Calculated properties

Si(111) surface with its remaining dangling bonds terminated by H, reaction SiHCl3(g) → SiHCl2* + Cl* (dissociative adsorption) at two neighbouring top atoms (bare Si and bare Si), surface supercell of 1.15 nm² | transition-state theory on rev-vdW-DF2//r2SCAN+rVV10 (remark: r2SCAN+rVV10 missed its lab check on barriers) | common logarithm of the rate constant in s⁻¹ for the adsorbed reactant to cross the barrier at 800 °C: 11.6 | common logarithm of the rate constant in s⁻¹ for the adsorbed reactant to cross the barrier at 1000 °C: 11.7
alpha-cristobalite SiO₂ (101) surface, single silanol coverage 4.9 /nm², reaction O-H* + SiMe3(OEt) → O-SiMe3* + EtOH (first ligand exchange), surface supercell of 1.63 nm² | transition-state theory on ωB97M-V//r2SCAN+rVV10 (remark: r2SCAN+rVV10 missed its lab check on barriers) | common logarithm of the rate constant in s⁻¹ for the adsorbed reactant to cross the barrier at 100 °C: -5.8 | common logarithm of the rate constant in s⁻¹ for the adsorbed reactant to cross the barrier at 200 °C: -2.2 | common logarithm of the rate constant in s⁻¹ for the adsorbed reactant to cross the barrier at 300 °C: 0.2 | common logarithm of the rate constant in s⁻¹ for the adsorbed reactant to cross the barrier at 400 °C: 1.8
Si(110) surface with its remaining dangling bonds terminated by H, reaction Br* + H* → HBr(g) (recombinative desorption) at two bonded surface atoms (Ge-Br and Ge-H), surface supercell of 1.25 nm² | transition-state theory on rev-vdW-DF2//r2SCAN+rVV10 (remark: r2SCAN+rVV10 missed its lab check on barriers; the products lie above the transition state) | log10[k(400 °C)/s⁻¹]: 0.4 | log10[k(600 °C)/s⁻¹]: 3.3 | log10[k(800 °C)/s⁻¹]: 5.2 | log10[k(1000 °C)/s⁻¹]: 6.5
otherwise Cl-covered Ge(001)-2×1, reaction Cl* + H* → HCl(g) (recombinative desorption) at the two atoms of one dimer (Ge-Cl and Ge-H), 2.56 nm² cell | transition-state theory on r2SCAN+rVV10 (remark: this method missed its lab check on barriers; the products lie above the transition state) | log10[k(300 °C)/s⁻¹]: -0.5 | log10[k(400 °C)/s⁻¹]: 1.5 | log10[k(500 °C)/s⁻¹]: 3.0
β-Si₃N₄(101̄0) with surface group densities of 4.5 nm⁻² for NH₂ and 4.5 nm⁻² for NH, etch step (*N)3Si(NH2) + HF(g) + HF(g) → (*N)2SiF(NH2) + *NH + HF(g) (HF breaking the Si-N back bond, with a second HF as the proton's relay), in-plane cell area of 1.32 nm² | transition-state theory on HSE06-D3(BJ)//r2SCAN+rVV10 (remark: r2SCAN+rVV10 missed its lab check on barriers; a higher saddle may lie on the way; a lower adsorbed state, with the proton already passed, may exist; a lower path may exist; a proton is already shared or passed in the adsorbed state; the saddle covers only a later part of the step) | log10 of the rate constant in s⁻¹ for passage from the adsorbed state through the TS at 25 °C: -23.1 | log10 of the rate constant in s⁻¹ for passage from the adsorbed state through the TS at 250 °C: -7.5 | log10 of the rate constant in s⁻¹ for passage from the adsorbed state through the TS at 600 °C: 0.9
clean GaSb(110) surface, reaction N (adatom) + Sb (top layer) → N (top layer) + Sb (adatom) (an adatom's exchange into the top layer), surface supercell of 1.58 nm² | transition-state theory on r2SCAN+rVV10 (remark: not checked against measurements; other bonds change too) | log10[k(400 °C)/s⁻¹]: 8.2 | log10[k(550 °C)/s⁻¹]: 8.9 | log10[k(700 °C)/s⁻¹]: 9.4
2×1 reconstruction of the clean Ge(001) surface, reaction Ga (second layer) + Ge (top layer) → Ga (top layer) + Ge (second layer) (direct exchange between the top two layers; the two bonded atoms swap places directly, with no adatom or vacancy to help), surface supercell of 2.56 nm² | transition-state theory on HSE06-D3(BJ)//r2SCAN+rVV10 (remark: not checked against measurements; its electronic state is in doubt) | log10[k(300 °C)/s⁻¹]: 2.9 | log10[k(400 °C)/s⁻¹]: 4.5 | log10[k(500 °C)/s⁻¹]: 5.7
hydroxylated bixbyite In₂O₃(111) (3.4 bridging OH nm⁻²), reaction O-H* + HfCl4 → O-HfCl3* + HCl (first ligand exchange), surface supercell of 1.78 nm² | transition-state theory on r2SCAN+rVV10 (remark: this method missed its lab check on barriers; the products lie above the transition state; the saddle may be that of another motion) | common logarithm of the rate constant in s⁻¹ for the adsorbed reactant to cross the barrier at 100 °C: -4.3 | common logarithm of the rate constant in s⁻¹ for the adsorbed reactant to cross the barrier at 200 °C: -0.4 | common logarithm of the rate constant in s⁻¹ for the adsorbed reactant to cross the barrier at 300 °C: 2.1 | common logarithm of the rate constant in s⁻¹ for the adsorbed reactant to cross the barrier at 400 °C: 3.8
biaxially strained (−1.5%) clean Si(001)-(2×1), reaction Sb (second layer) + Si (top layer) → Sb (top layer) + Si (second layer) (direct exchange between the top two layers; the two bonded atoms swap places directly, with no adatom or vacancy to help), surface supercell of 2.29 nm² | transition-state theory on HSE06-D3(BJ)//r2SCAN+rVV10 (remark: not checked against measurements; its electronic state is in doubt) | log10[k(400 °C)/s⁻¹]: 6.8 | log10[k(600 °C)/s⁻¹]: 8.3 | log10[k(800 °C)/s⁻¹]: 9.2 | log10[k(1000 °C)/s⁻¹]: 9.9
unpassivated Ru(0001) surface, reaction Ta(NMe2)5 → Ta(NMe2)4* + NMe2* (dissociative adsorption), surface supercell of 1.01 nm² | transition-state theory on r2SCAN+rVV10 (remark: this method missed its lab check on barriers; crowded by its periodic images) | common logarithm of the rate constant in s⁻¹ for the adsorbed reactant to cross the barrier at 100 °C: 7.6 | common logarithm of the rate constant in s⁻¹ for the adsorbed reactant to cross the barrier at 200 °C: 8.7 | common logarithm of the rate constant in s⁻¹ for the adsorbed reactant to cross the barrier at 300 °C: 9.5 | common logarithm of the rate constant in s⁻¹ for the adsorbed reactant to cross the barrier at 400 °C: 10.1
clean InAs(110), reaction N (adatom) + As (top layer) → N (top layer) + As (adatom) (an adatom's exchange into the top layer), 1.57 nm² cell | transition-state theory on HSE06-D3(BJ)//r2SCAN+rVV10 (remark: not checked against measurements) | log10 k (s⁻¹) for barrier crossing starting from an intermediate, 400 °C: 4.1 | log10 k (s⁻¹) for barrier crossing starting from an intermediate, 550 °C: 5.6 | log10 k (s⁻¹) for barrier crossing starting from an intermediate, 700 °C: 6.7
ZrO₂(1̄11) (monoclinic phase, bare surface), ligand transfer O* + NbF5 → O-NbF4* + F*, which hands F to a top Zr atom (originally bonded to 6 O), cell area 1.33 nm² | transition-state theory on rev-vdW-DF2//r2SCAN+rVV10 (remark: not checked against measurements; a higher saddle may lie on the way) | lg(k/s⁻¹) at 150 °C, reactant already adsorbed: 7.5 | lg(k/s⁻¹) at 250 °C, reactant already adsorbed: 8.4 | lg(k/s⁻¹) at 350 °C, reactant already adsorbed: 9.1
biaxially strained (−1.5%) clean Si(001)-(2×1), reaction As (second layer) + Si (top layer) → As (top layer) + Si (second layer) (direct exchange between the top two layers; the two bonded atoms swap places directly, with no adatom or vacancy to help), surface supercell of 2.29 nm² | transition-state theory on rev-vdW-DF2//r2SCAN+rVV10 (remark: not checked against measurements) | log10[k(400 °C)/s⁻¹]: 6.7 | log10[k(600 °C)/s⁻¹]: 8.2 | log10[k(800 °C)/s⁻¹]: 9.2 | log10[k(1000 °C)/s⁻¹]: 9.8
unpassivated Ir(111) surface, reaction MoF6 → MoF5* + F* (dissociative adsorption), surface supercell of 1.02 nm² | transition-state theory on rev-vdW-DF2//r2SCAN+rVV10 (remark: r2SCAN+rVV10 missed its lab check on barriers; a lower path may exist; other bonds change too) | common logarithm of the rate constant in s⁻¹ for the adsorbed reactant to cross the barrier at 300 °C: 8.0 | common logarithm of the rate constant in s⁻¹ for the adsorbed reactant to cross the barrier at 400 °C: 8.6
Nb(110) bearing 0.8 terrace Cl per nm², etch step *NbO + *Cl → NbOCl(g) (the Nb is an adatom, and takes Cl from the terrace), cell area 1.23 nm² | transition-state theory on r2SCAN+rVV10 (remark: not checked against measurements; the products lie above the transition state; the saddle may be that of another motion) | lg(k/s⁻¹) for passage over the barrier at 25 °C: 4.8 | lg(k/s⁻¹) for passage over the barrier at 250 °C: 8.2 | lg(k/s⁻¹) for passage over the barrier at 600 °C: 9.9
4H-SiC(0001̄) with all other sites capped by H, reaction CH3* → CH2* + H* (decomposition of an adsorbed fragment; the group's H moves to a surface C atom that is two bonds from its site) at two neighbouring top atoms (C-CH3 and bare C), surface supercell of 0.98 nm² | transition-state theory on HSE06-D3(BJ)//r2SCAN+rVV10 (remark: r2SCAN+rVV10 missed its lab check on barriers) | log10[k(1100 °C)/s⁻¹]: 8.4 | log10[k(1350 °C)/s⁻¹]: 9.2 | log10[k(1600 °C)/s⁻¹]: 9.7
clean InP(110) surface, reaction AsH3(g) → AsH2* + H* (dissociative adsorption; AsH2 goes to the In atom and H to the P atom) at two top atoms that surface each other across a trough (bare In and bare P), simulation cell of area 1.47 nm² | transition-state theory on HSE06-D3(BJ)//r2SCAN+rVV10 (remark: r2SCAN+rVV10 missed its lab check on barriers) | lg(k/s⁻¹) for passage over the barrier from the adsorbed state at 400 °C: 10.4 | lg(k/s⁻¹) for passage over the barrier from the adsorbed state at 550 °C: 10.7 | lg(k/s⁻¹) for passage over the barrier from the adsorbed state at 700 °C: 11.0
W(110) bearing 5.3 terrace Cl per nm², etch step *WO2Cl + *Cl → WO2Cl2(g) (the W is an adatom, and takes Cl from the terrace), cell area 1.13 nm² | transition-state theory on RPBE//r2SCAN+rVV10 (remark: not checked against measurements; a higher saddle may lie on the way; the products lie above the transition state) | lg(k/s⁻¹) for passage over the barrier at 25 °C: -6.5 | lg(k/s⁻¹) for passage over the barrier at 250 °C: 1.6 | lg(k/s⁻¹) for passage over the barrier at 600 °C: 5.9
Re(0001) bearing 1.0 terrace Br per nm², etch step *ReBr2 + *Br → ReBr3(g) (the Re is an adatom, and takes Br from the terrace), cell area 1.05 nm² | transition-state theory on rev-vdW-DF2//r2SCAN+rVV10 (remark: not checked against measurements; the products lie above the transition state) | log10 k (k in s⁻¹) at 25 °C, starting from an intermediate: -9.4 | log10 k (k in s⁻¹) at 250 °C, starting from an intermediate: 0.0 | log10 k (k in s⁻¹) at 600 °C, starting from an intermediate: 5.0
clean GaN(101̄0) surface, reaction NH3(g) → NH2* + H* (dissociative adsorption; NH2 goes to the Al atom and H to the N atom) at two bonded surface atoms (bare Al and bare N), surface supercell of 1.32 nm² | transition-state theory on rev-vdW-DF2//r2SCAN+rVV10 (remark: r2SCAN+rVV10 missed its lab check on barriers) | common logarithm of the rate constant in s⁻¹ for the adsorbed reactant to cross the barrier at 700 °C: 9.8 | common logarithm of the rate constant in s⁻¹ for the adsorbed reactant to cross the barrier at 900 °C: 10.4 | common logarithm of the rate constant in s⁻¹ for the adsorbed reactant to cross the barrier at 1100 °C: 10.9
hydroxylated α-Al₂O₃(0001) with 15.3 bridging OH/nm², reaction O-H* + Hf(NEt2)4 → O-Hf(NEt2)3* + HNEt2 (first ligand exchange), surface supercell of 1.37 nm² | transition-state theory on r2SCAN+rVV10 (remark: this method missed its lab check on barriers; a higher saddle may lie on the way) | common logarithm of the rate constant in s⁻¹ for the adsorbed reactant to cross the barrier at 100 °C: 4.4 | common logarithm of the rate constant in s⁻¹ for the adsorbed reactant to cross the barrier at 200 °C: 6.2 | common logarithm of the rate constant in s⁻¹ for the adsorbed reactant to cross the barrier at 300 °C: 7.3 | common logarithm of the rate constant in s⁻¹ for the adsorbed reactant to cross the barrier at 400 °C: 8.1
non-crystalline InGaZnO₄ with an adsorbate-free surface, reaction HfCl3* → HfCl2* + Cl* (further dissociation; following HfCl4 → HfCl3* + Cl*; the grafted Hf is bonded to three O of the surface), simulation cell of area 1.16 nm² | transition-state theory on HSE06-D3(BJ)//r2SCAN+rVV10 (remark: not checked against measurements; one patch of a glass that a learned potential made; other bonds change too) | lg(k/s⁻¹) for passage through the transition state at 100 °C: 8.2 | lg(k/s⁻¹) for passage through the transition state at 200 °C: 8.9 | lg(k/s⁻¹) for passage through the transition state at 300 °C: 9.4 | lg(k/s⁻¹) for passage through the transition state at 400 °C: 9.8